Simulation summary

Compound, Symmetry, Case, Method, Remark, Result
trigonal ordered In0.5Ga0.5P0.5Sb0.25As0.25, P3m1, 1/1 SL, PET-MAD-S 1.6 (machine-learned potential), -, volume 26 Å³ per atom
monoclinic ordered InI0.5Br0.5, C2/m, 2/2 SL, r2SCAN, -, mean electron mass 0.27 electron masses
InBAl2Sb2P2, Pmm2, -, PBEsol, -, energy of formation 0.0 eV per atom
CrSe2, -, "sheet, two layers, parallel, Se over Cr", r2SCAN+rVV10, -, work function 6.1 eV
WS2, -, "sheet, two layers, parallel, S over W", LAK, doubtful, electron affinity 3.9 eV
hexagonal ordered MnSb0.5As0.5, P-6m2, 1/1 SL, PBEsol, -, density 7.549 g/cm³; mean distance to the nearest neighbour 2.538 Å; lattice constant a 3.735 Å; lattice constant c 5.581 Å; mean distance from Sb to its 6 nearest neighbours 2.636 Å; mean distance from As to its 6 nearest neighbours 2.505 Å
monoclinic ordered Mg0.5Cd0.25Zn0.25Se0.5S0.5, Cm, 4/4 SL, r2SCAN, -, mean distance from S to its 6 nearest neighbours 2.648 Å; mean distance from Se to its 6 nearest neighbours 2.728 Å
Pb3CdS4, R-3m, -, PBEsol, -, hole mass (harmonic mean over directions) 0.285 m_e
tetragonal SnHfPbBaO6, P4mm, 1/1 SL, r2SCAN, doubtful, hole mass (harmonic mean over directions) 1.707 m_e
BeSiCS, -, "sheet, two layers, parallel, S over S", PBEsol+D3(BJ), doubtful, work function 4.6 eV
WMoP2Sb2, Cm, -, MACE-MPA-0 (machine-learned potential), -, bulk modulus 123 GPa
monoclinic ordered In0.25Ga0.75As0.5Sb0.5, Pm, -, PBEsol, -, lattice constant a 6.946 Å; lattice constant b 4.232 Å; lattice constant c 7.325 Å; density 5.532 g/cm³; mean distance to the nearest neighbour 2.527 Å; β of the conventional cell 90.14 °
In2AlGaAs4, Pm, 1 + 1 superlattice, MACE-MPA-0 (machine-learned potential), -, volume 27 Å³ per atom
monoclinic ordered ScVAl0.5Ga0.5As, Pm, 1/1 SL, PET-OMAD-S (machine-learned potential), -, bulk modulus 115 GPa
MoTe2 (molybdenum ditelluride), -, "2D form, 2L, θ = 180°, Te-over-hollow registry", rev-vdW-DF2, doubtful, binding energy of the two layers 0.312 J/m²
TaNb5C6, P-62m, -, SevenNet-0 (machine-learned potential), -, energy of formation -0.5 eV per atom